DFT (PBEsol) predicts that Si_C in MoMnGaC (P63mc) (on 1 of 8 sublattice sites) has a substitution energy E_sub of 1.59 eV.
MACE-MPA-0 (machine-learned potential) predicts that Br_Se (3-fold site) in a sheet of arsenic(III) selenide (on 1 of 27 sublattice sites) has a substitution energy E_sub of -0.40 eV.
DFT (r2SCAN) predicts that B_C in Nb4AlSnC2 (P-6m2) (on 1 of 8 sublattice sites) has a substitution energy E_sub of 0.19 eV.
DFT (PBEsol) predicts that Pd_Li in KLi2AcBi2 (P-3m1) (on 1 of 8 sublattice sites) (remark: doubtful) has a substitution energy E_sub of 0.58 eV.
DFT (r2SCAN) gives Na_Li in LiBaSb (P63/mmc) (on 1 of 8 sublattice sites) a substitution energy E_sub of 0.48 eV.
DFT (r2SCAN) predicts that C substituting for N (site 2 of 3) in YWN3 (Pm) (1 in 21) has a substitution energy E_sub of 3.75 eV.
DFT (PBEsol) predicts that Se_Cu in T′-lanthanum copper oxide (on 1 of 5 sublattice sites) has a substitution energy E_sub of 0.27 eV.
DFT (r2SCAN) gives Sn_Al (site 1 of 3) in Y2IrPt3Al4 (P-4m2) (on 1 of 16 sublattice sites) a substitution energy E_sub of 0.88 eV.
hybrid DFT (HSE06) predicts that In_Mg in ilmenite-type magnesium metatitanate (on 1 of 8 sublattice sites) (remark: doubtful: it includes the strain energy of another functional's geometry) has a substitution energy E_sub of 4.80 eV.
hybrid DFT (HSE06) gives Si_Te in bismuth oxytelluride (I4/mmm) (on 1 of 5 sublattice sites) a substitution energy E_sub of 2.57 eV.
SevenNet-0 (machine-learned potential) gives O_C (next to 3 Nb and 3 Ti) in TiNb3C2N2 (R3m) (on 1 of 8 sublattice sites) a substitution energy E_sub of -2.59 eV.
PET-OMat-S (machine-learned potential) gives Ga_Sn (site 4 of 6) in AuCuInSn3 (P3m1) (on 1 of 18 sublattice sites) a substitution energy E_sub of -0.13 eV.
DFT (r2SCAN) gives Ca substituting for Sr (4-fold site) in SrHfO3 (Cmcm) (1 in 8) a substitution energy E_sub of 0.17 eV.
hybrid DFT (HSE06) predicts that Zr_Ca (20-fold site) in Ca3Pd2Au7 (C2/m) (on 1 of 9 sublattice sites) has a substitution energy E_sub of 1.98 eV.
DFT (r2SCAN) gives Cd_In (next to 10 In and 2 Y) in YIn7 (Fm-3m) (on 1 of 28 sublattice sites) a substitution energy E_sub of 0.14 eV.
r2SCAN+rVV10 predicts that Nb_Co in C15 TiCo2 (on 1 of 16 sublattice sites) has a substitution energy E_sub of 0.57 eV.
BEEF-vdW gives Nb_V in VMnCoSi (F-43m) (on 1 of 8 sublattice sites) (remark: doubtful: it includes the strain energy of another functional's geometry) a substitution energy E_sub of 0.60 eV.
SevenNet-l3i5 (machine-learned potential) gives Si_Al (site 1 of 2) in Ga4Al2N3P3 (P2) (on 1 of 8 sublattice sites) a substitution energy E_sub of 0.72 eV.
DFT (r2SCAN) predicts that Sb_Se in lead diselenide (I4/mcm) (on 1 of 16 sublattice sites) has a substitution energy E_sub of 0.99 eV.
hybrid DFT (HSE06) gives Ba_Rb in RbCuC2 (P42/mmc) (on 1 of 8 sublattice sites) (remark: doubtful: it includes the strain energy of another functional's geometry) a substitution energy E_sub of -0.39 eV.
DFT (PBEsol) predicts that In_Hf in BaHfN2 (P4/nmm) (on 1 of 8 sublattice sites) has a substitution energy E_sub of 5.76 eV.
DFT (PBEsol) predicts that Mo substituting for Sc (14-fold site) in Sc5Ge3 (Fmmm) (1 in 20) has a substitution energy E_sub of 0.80 eV.
DFT (r2SCAN) predicts that Sr substituting for Lu in M'-LuTaO4 (P2/c) (1 in 4) has a substitution energy E_sub of 4.67 eV.
r2SCAN+D4 gives P substituting for O (6-fold site) in Ca2Ga2O5 (Ima2) (1 in 20) a substitution energy E_sub of 7.32 eV.
vdW-DF3-opt2 gives Pt_In in indium(II) telluride (Fm-3m) (on 1 of 16 sublattice sites) (remark: doubtful) a substitution energy E_sub of 0.43 eV.
BEEF-vdW predicts that Zn_Ag (site 3 of 3) in Ba6Ag5Ga (C2/m) (on 1 of 10 sublattice sites) (remark: doubtful: it includes the strain energy of another functional's geometry) has a substitution energy E_sub of 0.13 eV.
DFT-LDA gives Si_Sb in CsNaSb (I4/mmm) (on 1 of 10 sublattice sites) (remark: doubtful: it includes the strain energy of another functional's geometry) a substitution energy E_sub of 1.93 eV.
DFT (PBEsol) gives Pb_Ti in Ti2NAs (P63/mmc) (on 1 of 16 sublattice sites) a substitution energy E_sub of 6.94 eV.
hybrid DFT (HSE06) predicts that Li substituting for Ga (site 2 of 3) in Ga7Te10 (R32) (1 in 14) has a substitution energy E_sub of -0.74 eV.
hybrid DFT (HSE06) gives Li_In in thortveitite-type indium digermanate (on 1 of 6 sublattice sites) a substitution energy E_sub of 4.68 eV.
DFT (PBEsol) predicts that Ti substituting for Sc in Sc2V2O7 (C2/m) (1 in 6) has a substitution energy E_sub of 1.73 eV.
vdW-DF2 gives P_Si (site 7 of 7) in GeSi13 (Cm) (on 1 of 65 sublattice sites) (remark: doubtful: it includes the strain energy of another functional's geometry) a substitution energy E_sub of 0.65 eV.